DFT results

Be1 Mg1 S2 (Cm, #8), electrons by HSE06+SOC -> thermopower S with 1e+18 carriers/cm³ at room temperature -497 uV/K, thermopower S with 1e+19 carriers/cm³ at room temperature -302 uV/K, thermopower S with 1e+20 carriers/cm³ at room temperature -126 uV/K, thermopower S with 1e+21 carriers/cm³ at room temperature -30 uV/K
Cs1 H2 O2 P1 (Pnma, #62), holes by HSE06+SOC (remark: The holes are so heavy that they may hop rather than move in bands, which the calculation assumes) -> thermopower S with 1e+18 carriers/cm³ at room temperature 757 uV/K, thermopower S with 1e+19 carriers/cm³ at room temperature 559 uV/K, thermopower S with 1e+20 carriers/cm³ at room temperature 360 uV/K, thermopower S with 1e+21 carriers/cm³ at room temperature 160 uV/K
AgTaTeO6 (P-31c), holes by r2SCAN+SOC (remark: The undoped crystal's own electrons and holes change the coefficient by 10 μV/K or more up to 10¹⁹ per cm³ at 900 K, and the second set's often at heavier doping and lower temperature too. Those values, of which some even have their sign reversed, hang on the gap, and on giving electrons and holes the same relaxation time. r2SCAN usually makes a gap too narrow. HSE06 gives these bands a gap of 2.26 eV) -> thermopower S with 1e+18 carriers/cm³ at room temperature 692 uV/K, thermopower S with 1e+19 carriers/cm³ at room temperature 494 uV/K, thermopower S with 1e+20 carriers/cm³ at room temperature 300 uV/K, thermopower S with 1e+21 carriers/cm³ at room temperature 132 uV/K
Bi2 O2 S1 (Pnnm, #58), electrons by r2SCAN+SOC (remark: The undoped crystal's own electrons and holes change the coefficient by 10 μV/K or more up to 10¹⁸ per cm³ at 900 K, and the second set's often at heavier doping and lower temperature too. Those values hang on the gap, and on giving electrons and holes the same relaxation time. r2SCAN usually makes a gap too narrow. HSE06 gives these bands a gap of 1.25 eV) -> thermopower S with 1e+18 carriers/cm³ at room temperature -315 uV/K, thermopower S with 1e+19 carriers/cm³ at room temperature -138 uV/K, thermopower S with 1e+20 carriers/cm³ at room temperature -39 uV/K
Hg1 Na2 O2 (I4/mmm, #139), electrons by r2SCAN+SOC -> thermopower S with 1e+18 carriers/cm³ at room temperature -612 uV/K, thermopower S with 1e+19 carriers/cm³ at room temperature -414 uV/K, thermopower S with 1e+20 carriers/cm³ at room temperature -217 uV/K, thermopower S with 1e+21 carriers/cm³ at room temperature -48 uV/K
antiperovskite Sc3PbB, electrons by r2SCAN+SOC (remark: The undoped crystal's own electrons and holes change the coefficient by 10 μV/K or more up to 10²¹ per cm³ at 300 K, up to 10²¹ at 600 K and up to 10²¹ at 900 K, and the second set's often at heavier doping and lower temperature too. Those values, of which some even have their sign reversed, hang on the overlap, and on giving electrons and holes the same relaxation time. r2SCAN can close a real gap. HSE06 gives these bands no gap) -> thermopower S with 1e+18 carriers/cm³ at room temperature 40 uV/K, thermopower S with 1e+19 carriers/cm³ at room temperature 40 uV/K, thermopower S with 1e+20 carriers/cm³ at room temperature 36 uV/K, thermopower S with 1e+21 carriers/cm³ at room temperature -30 uV/K
Bi3 O7 Sb1 (P-1, #2), electrons by HSE06+SOC -> thermopower S with 1e+18 carriers/cm³ at room temperature -548 uV/K, thermopower S with 1e+19 carriers/cm³ at room temperature -351 uV/K, thermopower S with 1e+20 carriers/cm³ at room temperature -168 uV/K, thermopower S with 1e+21 carriers/cm³ at room temperature -46 uV/K
C4H10CaN2O10 (C2/c), holes by r2SCAN+SOC (remark: The holes are so heavy that they may hop rather than move in bands, which the calculation assumes) -> thermopower S with 1e+18 carriers/cm³ at room temperature 731 uV/K, thermopower S with 1e+19 carriers/cm³ at room temperature 533 uV/K, thermopower S with 1e+20 carriers/cm³ at room temperature 334 uV/K, thermopower S with 1e+21 carriers/cm³ at room temperature 135 uV/K
Ga1 O3 Si1 (P-31m, #162), electrons by HSE06+SOC -> thermopower S with 1e+18 carriers/cm³ at room temperature -379 uV/K, thermopower S with 1e+19 carriers/cm³ at room temperature -191 uV/K, thermopower S with 1e+20 carriers/cm³ at room temperature -59 uV/K, thermopower S with 1e+21 carriers/cm³ at room temperature -54 uV/K
In3GaP4 (P-43m), holes by HSE06+SOC -> thermopower S with 1e+18 carriers/cm³ at room temperature 515 uV/K, thermopower S with 1e+19 carriers/cm³ at room temperature 321 uV/K, thermopower S with 1e+20 carriers/cm³ at room temperature 153 uV/K, thermopower S with 1e+21 carriers/cm³ at room temperature 47 uV/K
LiGa (Fd-3m), holes by r2SCAN+SOC (remark: The undoped crystal's own electrons and holes change the coefficient by 10 μV/K or more up to 10²⁰ per cm³ at 300 K, up to 10²⁰ at 600 K and up to 10²⁰ at 900 K, and the second set's often at heavier doping and lower temperature too. Those values, of which some even have their sign reversed, hang on the overlap, and on giving electrons and holes the same relaxation time. r2SCAN can close a real gap. HSE06 gives these bands no gap) -> thermopower S with 1e+18 carriers/cm³ at room temperature -10 uV/K, thermopower S with 1e+19 carriers/cm³ at room temperature -9 uV/K, thermopower S with 1e+20 carriers/cm³ at room temperature -2 uV/K, thermopower S with 1e+21 carriers/cm³ at room temperature 12 uV/K
Sr2Bi2O5 (P21/m), holes by HSE06+SOC -> thermopower S with 1e+18 carriers/cm³ at room temperature 622 uV/K, thermopower S with 1e+19 carriers/cm³ at room temperature 424 uV/K, thermopower S with 1e+20 carriers/cm³ at room temperature 227 uV/K, thermopower S with 1e+21 carriers/cm³ at room temperature 70 uV/K
AgInTeSe (Cc), holes by HSE06+SOC -> thermopower S with 1e+18 carriers/cm³ at room temperature 400 uV/K, thermopower S with 1e+19 carriers/cm³ at room temperature 226 uV/K, thermopower S with 1e+20 carriers/cm³ at room temperature 110 uV/K, thermopower S with 1e+21 carriers/cm³ at room temperature 40 uV/K
pyrite-type SnO2 (Pa-3, #205), holes by HSE06+SOC -> thermopower S with 1e+18 carriers/cm³ at room temperature 802 uV/K, thermopower S with 1e+19 carriers/cm³ at room temperature 603 uV/K, thermopower S with 1e+20 carriers/cm³ at room temperature 405 uV/K, thermopower S with 1e+21 carriers/cm³ at room temperature 210 uV/K
ordered Rb0.5Li0.5Br (Cmcm, #63), holes by HSE06+SOC -> thermopower S with 1e+18 carriers/cm³ at room temperature 653 uV/K, thermopower S with 1e+19 carriers/cm³ at room temperature 456 uV/K, thermopower S with 1e+20 carriers/cm³ at room temperature 266 uV/K, thermopower S with 1e+21 carriers/cm³ at room temperature 95 uV/K
Ag2 Ge1 Se4 Zn1 (I-4, #82), electrons by HSE06+SOC -> thermopower S with 1e+18 carriers/cm³ at room temperature -229 uV/K, thermopower S with 1e+19 carriers/cm³ at room temperature -81 uV/K, thermopower S with 1e+20 carriers/cm³ at room temperature -23 uV/K